Computed values

Sr4Zn [No. 87]; vdW-DF3-opt1 (remark: doubtful: it includes the strain energy of another functional's geometry); formation energy -0.1 eV atom⁻¹
(100)-oriented CuAl2AsSe2 surface [No. 119], t_film = 7.9 Å; DFT-PBEsol; surface energy per unit area 0.6 J/m2
CuSn2Sb3 [No. 9], point defect Bi_{Sn} (site 2 of 2), substituted fraction x = 1/12; GAM; DOS within ~0.4 eV of EF 0.194 states/eV per atom
Pt4GaSn [No. 123], point defect Cd_{Ga}, substituted fraction x = 1/4; DFT (r2SCAN); ΔE_sub 2.0 eV
La2Pt3Zn4In [No. 115], point defect Zn_{Pt}^{0} (8-fold site), 30-site supercell; hybrid DFT (HSE06); DOS within ~0.4 eV of EF 0.459 states/eV per atom
Zr2Ni3Sn2 [No. 160]; DFT-PBEsol; DOS within ~0.4 eV of EF 0.539 states/eV per atom
BeP2 [No. 92]; DFT (LDA) (remark: doubtful: it includes the strain energy of another functional's geometry); formation energy -0.3 eV atom⁻¹
Ti6Rh7Al16 [No. 225], point defect Hf_{Ti}, substituted fraction x = 1/6; DFT (LDA); DOS within ~0.4 eV of EF 0.568 states/eV per atom
Co3Ni3Cu [P63/m], neutral Ni-on-Cu antisite, 28-atom cell; DFT-PBEsol; mean outward NN displacement Δr around the defect -0.012 angstrom; largest displacement of a host atom 0.017 angstrom
Sc4MoAl3 [I4/mmm], neutral Al vacancy (8-fold site), 32-atom cell; r2SCAN+SOC; DOS within ~0.4 eV of EF 0.609 states/eV per atom
(10-10)-oriented Hf3Co2Au3 surface [No. 189], t_film = 6.0 Å; HSE12s; computed electronic band gap 0.0 eV
LaPdSb2 [No. 129]; HISS+SOC; computed electronic band gap 0.0 eV
(001)-oriented CaZnO2 surface [No. 62], t_film = 16.0 Å; DFT-PBEsol; computed electronic band gap 1.4 eV
HfGeTe [P4/nmm], (100) surface, 5.8 Å film; DFT (r2SCAN); work function Φ 4.4 eV
Ag2GeTe3 [No. 36]; DFT-PBEsol; mean atomic volume 30 Å³/atom
Al2Fe25 [No. 166], two widely spaced dopants; hybrid DFT (HSE06) (remark: doubtful: it includes the strain energy of another functional's geometry); pair interaction energy E_int (negative values indicate attraction) 50.59 eV